Q: What does ωB97M-V/C-PCM//B3LYP-D4 give for H₃PO₄-assisted hydrolysis of the Si–O bond in Si(CH₃)(OH)₂-OH (a low-k organosilicate cluster model) in aqueous solution (3 additional explicit water molecules, 1 M etchant, associative mechanism) (remark: this method missed its lab check)?
A: The ΔG of the reactant complex vs. separated reactants (25 °C) is 16.7 kJ/mol, the G(adduct intermediate) − G(separated reactants) at 25 °C is 83.0 kJ/mol, the G(TS2) − ΣG(isolated reactants) for Si–O bond breaking with 2 H transfers at 25 °C is 89.7 kJ/mol and the product-complex free energy at 25 °C, referenced to the free reactants is 23.9 kJ/mol.

Task: estimate the r2SCAN+rVV10//rev-vdW-DF2 result for the dissociation of adsorbed CH₃CH(CH₃)OH into adsorbed CH₃C(CH₃)OH and H on CH₂CHCH₂-precovered Ru(0001) (2.9 CH₂CHCH₂ per nm²) (in-plane cell area 1.02 nm²) (remark: the same calculation in rev-vdW-DF2 missed its lab check on clean surfaces' barriers).
Answer: activation energy from the adsorbed reactant 0.94 eV

Q: What does PBEsol on HSE06 geometries give for the (C_O–Cl_O) defect complex in alpha-Al₂O₃ (R3̄c, no. 167) (charge 0, spin 1/2, about C1 symmetry, nucleus: Al with 5 O at 1.89 to 2.06 Å and 1 C at 1.91 Å, 1.91 Å from the atom with the most spin) (remark: the isotropic part lacks core polarization)?
A: The isotropic component of the aluminum-27 hyperfine interaction is -13.8 MHz and the ²⁷Al dipolar hyperfine coupling b (A∥ = a_iso + 2b) is 2.51 MHz.

Task: estimate the r2SCAN ΔSCF result for a Zn atom (neighbours O at 1.97, 2.02, 2.05, 2.14 and 2.16 Å; nearest metal In at 2.84 Å) in amorphous oxide with a metal composition of In:Ga:Zn = 3:2:1 (pristine, quenched model 4) (remark: not checked against measurements; a learned potential made the glass).
Answer: ΔEB(Zn 2p) with respect to the pristine-film Zn average -0.03 eV

Task: estimate the r2SCAN ΔSCF on r2SCAN+rVV10 geometries result for a surface Ti atom (bonded to H and 9 Ti, and to N, C and Si of the adsorbate; 0.3 Å above the adsorbate-free surface's top heavy atom) beside reacted SiMe2(NMe2)2 (split into C4H10NSi (on Ti), 2 × H (on Ti) and C2H6N (on Ti)) on bare Ti(0001) slab (adsorbate coverage of 0.84 per nm²) (remark: its lab check passed, but had no case like this; other products may be lower).
Answer: Ti 2p3/2 binding energy (referenced to the Fermi level, calibrated to one measured line) 453.99 eV, Ti 2p3/2 CLS relative to the substrate component 0.26 eV, Ti 2p3/2 XPS shift due to initial-state effects, measured from the substrate's own peak 0.39 eV and screening component of the substrate-referenced titanium 2p3/2 binding-energy shift -0.13 eV

Task: estimate the hybrid DFT (HSE06) result for B on Si's site next to Si on Hf's site in HfSiO4 (I41/amd) (charge 0, spin 1/2, about C1 symmetry, nucleus: Si with 4 O at 1.59 to 1.66 Å, 3.13 Å from the atom with the most spin) (remark: a lower, rearranged state exists; the isotropic part lacks core polarization).
Answer: ²⁹Si A-tensor principal component of least magnitude 5.97 MHz, intermediate-magnitude principal value of the ²⁹Si hyperfine tensor 7.05 MHz and ²⁹Si principal hyperfine coupling constant of largest magnitude 8.93 MHz

Q: What does r2SCAN+rVV10 give for the reaction O-H* + O-VO(OiPr)2* → (O)2VO(OiPr)* + iPrOH (later ligand exchange; following O-H* + VO(OiPr)3 → O-VO(OiPr)2* + iPrOH; the grafted V is bonded to one O of the surface) on amorphous SiO₂ with a surface OH concentration of 4.1 per nm² (A = 1.45 nm² per surface cell) (remark: one patch of a glass that a learned potential made)?
A: The R(H-O) in the transition-state geometry, new bond is 1.14 Å, the R(V-O) in the transition-state geometry, new bond is 2.11 Å, the d(O–H) at the TS (bond cleaved) is 1.24 Å, the d(V–O) at the TS (bond cleaved) is 1.93 Å and the νi(TS), lower bound is 839 cm^-1.

Task: estimate the DD-PBE0 on HSE06 geometries result for Be on Ga's site in β-Ga2O3 (C2/m) (charge 0, spin 1/2, on the Ga site with 4 O at a mean 1.84 Å, about Cs symmetry, nucleus: Ga with 6 O at 1.92 to 2.09 Å, 2.09 Å from the atom with the most spin, mean of 2 alike) (remark: the isotropic part lacks core polarization).
Answer: gallium-69 contact hyperfine constant -50.5 MHz and Ga-69 dipolar hyperfine constant A_dip (A∥ = A_iso + 2A_dip) -0.90 MHz

Task: estimate the r2SCAN+rVV10 result for the reaction CH3* → CH2* + H* (decomposition of an adsorbed fragment; the group's H moves to a surface Si atom that is bonded to its site, and its C atom bonds to a surface Si atom that is bonded to its site) at neighbouring atoms of two dimers in one row (Si-CH3 and Si-H) on otherwise clean, 2×1-reconstructed silicon(001) (in-plane supercell area of 2.36 nm²) (remark: a state with two lone dangling bonds may have a lower, spin-polarized form; its k-points omit Γ, so the gap may be too wide).
Answer: computed E_gap (thin slab, incl. surface states, products adsorbed) 0.42 eV

Task: estimate the r2SCAN ΔSCF on r2SCAN+rVV10 geometries result for a Ta atom (bonded to 5 Cl, and to 3 Co of the surface) of intact adsorbed TaCl5 on bare Co(0001) slab (adsorbate coverage of 1.19 per nm²) (remark: its lab check passed, but had no case like this; its calibration, in a metal, may not carry over; about the mean of a spin-split line; less sure for a transition metal in a compound).
Answer: Ta 4f7/2 binding energy (referenced to the Fermi level, calibrated to one measured line) 24.01 eV

Q: What does r2SCAN with a full core hole give for an O atom (neighbours Zn at 1.97 Å (which has 4 O), Zn at 1.98 Å (5 O), Zn at 2.07 Å (4 O), In at 2.16 Å (5 O); 2.86 Å from the defect) at an O vacancy (charge +2; the missing O was bonded to 2 In and 2 Zn; nearest metals In at 1.8 Å, Zn at 2.2 Å, Zn at 2.5 Å, In at 2.9 Å and Zn at 3.2 Å) in amorphous ternary oxide containing indium and zinc in a mole ratio of 1 to 5 (1 eV broadening, energies calibrated against the measured ZnO peak) (remark: not checked against measurements; a learned potential made the glass)?
A: The O K-edge XAS peak cross-section (1st of 5 peaks) is 0.28 Mb, the X-ray absorption cross-section σ at the 2nd of 5 O K-edge peaks is 0.79 Mb, the photoabsorption cross-section σ at the 3rd of 5 O K-edge peaks is 0.77 Mb, the σ_abs at the 4th of 5 O K-edge maxima is 0.55 Mb and the σ_abs at the 5th of 5 O K-edge maxima is 0.47 Mb.

Task: estimate the DFT (r2SCAN) result for an H on metal at an O vacancy holding one H (charge +1) in amorphous oxide with a metal composition of In:Ga:Zn = 5:1:3 (remark: such values missed their lab check, which had only other elements; a learned potential made the glass; some sites aren't minima in HSE06; some sites include a lasting rearrangement of the glass).
Answer: magnitude of the ²H quadrupole coupling constant C_Q (e²qQ/h), mean of 3 sites bonded to 1 In and 1 Zn 0.056 MHz

Task: estimate the r2SCAN+rVV10//rev-vdW-DF2 result for the reaction Si3H8* → SiH3SiH2* + SiH3* on Si-terminated PtSi(011) (axes b < a < c) precovered with 5.1 F per nm² (in-plane cell area 1.58 nm²) (remark: not checked against measurements; it may split as it lands).
Answer: reaction energy with each species adsorbed separately -0.43 eV

Task: estimate the HISS result for the N_O defect in a-Ga-Zn-O (Ga/Zn = 2/1) (relative to half a molecule each of N₂ and O₂, electron chemical potential at the CBM, O site with original nearest neighbours Ga at 1.83, 1.84 Å and Zn at 2.02 Å) (remark: a learned potential made the glass; not checked against measurements, and a related check on crystals missed; one site in one model).
Answer: formation energy in charge state +1 7.11 eV and formation energy in charge state -1 3.66 eV

Q: What does r2SCAN+rVV10 give for an orthorhombic (Pca2_1) ZrO₂(111) ferroelectric capacitor with Ru(0001) electrodes at zero bias (6 cation planes thick, hcp Ru strained to fit the film, abrupt single-domain model, polarization counted from cubic fluorite, with 1/2 H added for each outermost cation at its top interface, polarized away from the top interface) (remark: not checked against measurements)?
A: The n-type Schottky barrier shift at the top interface with respect to the stoichiometric case is 0.10 eV.

Q: What does rev-vdW-DF2 give for TaI₅ adsorbed on the N(CH₃)₂-precovered Si-terminated TaSi₂(101̄2) surface (3.9 N(CH₃)₂/nm²) (in-plane cell area 1.53 nm²) (remark: an adsorbed state may be short-lived; it may split as it lands)?
A: The q_Bader(ads) is -0.34 e, the work function shift upon adsorption is 1.15 eV and the highest harmonic vibrational frequency of the adsorbate is 207 cm^-1.

Task: estimate the result of a mean-field microkinetic model on RPBE//rev-vdW-DF2 (worse than guessing on published processes) for thermal ALD of CuAl2 on Al/Cu-terminated θ-CuAl2(101) from [Cu(Me-amd)]2, then Al(CH3)3 (doses: 10 Pa for 2 s then 100 Pa for 10 s, with 5 s purges, Me-amd: N,N'-dimethylacetamidinate) (remark: this model missed its lab check; growth from the precursor alone may be false; the precursor already loosens a ligand as it lands; the model has no sink for the precursor's carbon, so any that stays limits growth; saturation is unsure, as dense layers rebuild the surface; no growth of CuAl2, with solid C favoured; that may be false, as this functional puts deposition too far uphill).
Answer: net Al deposition per ALD cycle at 100 °C 0.00 atoms/nm² and net Cu deposition per ALD cycle at 100 °C 0.00 atoms/nm²

Task: estimate the RPBE//rev-vdW-DF2 result for Zn(C₂H₅)₂ adsorbed on the Mo(110) surface precovered with 3.6 × 10^14 N(CH₃)₂/cm² (in-plane cell area 1.12 nm²) (remark: the same calculation in rev-vdW-DF2 missed its lab check on clean surfaces; the layer rearranges into a higher form than its reference, and a lower one may exist; an adsorbed state may be short-lived).
Answer: adsorbate binding energy (negative = attractive) 1.60 eV

Q: What does PBEsol on HSE06 geometries give for the (C_Si–Si_C) defect complex in 4H-SiC (4H polytype, charge +1, spin 1/2, on the hexagonal site of C and the quasi-cubic site of Si, about Cs symmetry, nucleus: C with 4 Si at 1.85 to 1.90 Å, 3.2 Å from the atom with the most spin, mean of 2 alike)?
A: The isotropic ¹³C hyperfine coupling constant is 3.61 MHz, the axial component b of the carbon-13 hyperfine tensor (A∥ = a + 2b) is 2.99 MHz and the spin density integrated over the atom's Voronoi cell is 0.026 electrons.

Q: What does harmonic transition-state theory on rev-vdW-DF2 give for the reaction NbCp2* → Nb(Cp)* + (Cp)* on Si-terminated NbSi2(10-12) (remark: this method missed its lab check on barriers; an adsorbate's ring lies on the surface, and has nearly left its metal)?
A: The log10 of the forward rate constant in s⁻¹ at 200 °C is 11.3, the log10 of the forward rate constant in s⁻¹ at 300 °C is 11.7 and the log10 of the forward rate constant in s⁻¹ at 400 °C is 11.9.

Q: What does ωB97M-V/C-PCM//B3LYP-D4 give for ZrO₂ etching in water (cluster Zr(OH)₃-OZr(OH)₃, Zr-O bond broken by 2 HF) (3 additional explicit water molecules, 1 M preassociated etchant, incoming ligand binds to the metal first) (remark: this method missed its lab check; the vibrations don't confirm a saddle; includes the metal's uptake of water; the metal may hold too few waters; forms with a further bridge, which can be much lower, were left out)?
A: The relative Gibbs energy of TS2 (hydrogen transfer, 25 °C, separated reactants as zero) is -149.1 kJ/mol.

Q: What does harmonic transition-state theory on optB88-vdW//rev-vdW-DF2 give for the reaction Co(iPr-amd)2* → Co(CH3CH(CH3)NC(CH3)NC(CH3)CH3)(iPr-amd)* + H* on Co/Si-terminated CoSi(100) precovered with 3.8 I per nm² (1.56 nm² cell, iPr-amd: N,N'-diisopropylacetamidinate) (remark: the same calculation in rev-vdW-DF2 missed its lab check on clean surfaces' barriers; the program warned about an electronic state; the search may have missed a lower arrangement of the layer; any barrier to entering the layer is left out; may be too fast, as any rise to the separated fragments isn't counted)?
A: The common logarithm of the reaction probability per surface collision from the gas phase at 300 °C, layer blocking not included is 0.0.

Task: estimate the HSE06-D3(BJ)//r2SCAN+rVV10 result for the etch step (*N)SiF3 + CF4(g) → *N(CF3) + SiF4(g) (CF4 breaking the last Si-N back bond; once the site has reacted with 2 HF) on amorphous Si3N4 with 4.3 F and 4.3 NH per nm² (at the Si that starts bonded to F at 1.57, F at 1.58, F at 1.58 and N at 1.67 Å, whose 1.67 Å bond breaks, 1.16 nm² cell) (remark: a structure isn't fully relaxed; its electronic state is in doubt; one patch of a glass that a learned potential made; one site of one small amorphous model; the surface is metastable, as it has a lower form).
Answer: computed thin-slab energy gap at the reaction saddle point, taking surface states into account 0.52 eV

Task: estimate the HSE06 on r2SCAN geometries result for an O atom (bonded to 3 In; 1.58 Å from the defect) at interstitial H (charge +1; as a hydroxyl; nearest metals Ga at 2.3 Å, Ga at 2.6 Å, In at 2.7 Å, Ga at 2.8 Å and In at 3.0 Å) in amorphous oxide with a metal composition of In:Ga:Zn = 1:2:1 (remark: such values missed their lab check; a learned potential made the glass; the sign means little, as η is near 1).
Answer: nuclear quadrupole coupling constant C_Q of ¹⁷O 2.72 MHz

Task: estimate the PW6B95-D3(BJ)//ωB97X-D3(BJ) result for the gas-phase ligand exchange SiHCl3 + Si(CH3)3(N(CH3)2) → SiCl3N(CH3)2 + SiH(CH3)3 (remark: not checked against measurements).
Answer: enthalpy change of the reaction at 298 K -21.0 kJ/mol

Task: estimate the transition-state theory on RPBE with PBEsol's prefactor result for a single aluminum atom on the (100) face of palladium (remark: the same calculation in r2SCAN+rVV10 missed its lab check on barriers; the program warned about an electronic state; the slab's magnetism may be an artefact; the prefactor is assumed, and may be tenfold off).
Answer: rate per path of the adatom exchange mechanism with a surface-layer atom at 25 °C 5.5e+06 s⁻¹, rate per path of the adatom exchange mechanism with a surface-layer atom at 100 °C 9.5e+07 s⁻¹, rate per path of the adatom exchange mechanism with a surface-layer atom at 250 °C 2.5e+09 s⁻¹ and rate per path of the adatom exchange mechanism with a surface-layer atom at 400 °C 1.5e+10 s⁻¹

Q: What does optB88-vdW//rev-vdW-DF2 give for CH₂CN(ads) → CHCN(ads) + H(ads) on Al/Cu-terminated η2-CuAl(001) in the b < c < a axis setting (remark: not checked against measurements)?
A: The reaction energy with each species adsorbed separately is 0.21 eV.

Q: What does hybrid DFT (HSE06) give for an Os_Ga center in zinc-blende GaAs (F4̄3m, no. 216) (most stable configuration of each charge state) (remark: the spin is unsure)?
A: The (0/-1) charge transition level above the VBM at -1.5% hydrostatic volume change is 1.220 eV, the charge transition level ε(0/-1) relative to the VBM at -2% biaxial strain in the (001) plane, most favorable defect orientation is 1.176 eV, the CTL (0/-1) from the valence band edge at -1% strain, [110] uniaxial loading, most favourable orientation is 1.138 eV and the CTL (0/-1) from the valence band edge at +1% strain, [110] uniaxial loading, most favourable orientation is 1.198 eV.

Q: What does r2SCAN with semicore states give for a Ga atom (bonded to 5 O at 1.85 to 2.11 Å) (the lower in coupling of 2 such) in amorphous ternary oxide containing indium and gallium in a mole ratio of 1 to 2 (pristine, quenched model 3) (remark: such values missed their lab check; a learned potential made the glass)?
A: The ⁷¹Ga quadrupolar coupling constant C_Q is -16.1 MHz.

Task: estimate the hybrid DFT (HSE06) result for the (B_Al–Be_Al) defect complex in wurtzite AlN (charge 0, spin 1/2, about C1 symmetry, nucleus: N with 1 B at 1.60 Å and 2 Al at 1.95 to 1.96 Å, with the most spin).
Answer: ¹⁴N principal hyperfine coupling constant (smallest in magnitude) -9.46 MHz, ¹⁴N A-tensor eigenvalue of intermediate magnitude -9.75 MHz, largest-magnitude principal component of the nitrogen-14 hyperfine interaction 102 MHz and part of the ¹⁴N hyperfine constant a_iso due to core-electron spin polarization -37.2 MHz

Q: What does DFT (r2SCAN) give for vacancy-mediated migration of antimony in Mo₂C (Pbcn, no. 60) (Mo-site substitution plus Mo vacancy, a < c < b cell convention) (remark: this method missed its lab check)?
A: The Ea for diffusion at constant cv is 2.01 eV.

Q: What does r2SCAN with HSE06 band edges give for a F_Se center in MgZn₃Se₄ (P4̄3m, no. 215) (ordered alloy, elemental reference states for all atomic chemical potentials) (remark: not checked against measurements)?
A: The defect formation energy with EF halfway between the VBM and CBM is -1.83 eV and the preferred defect charge q with the electron chemical potential at mid-gap is 1 e.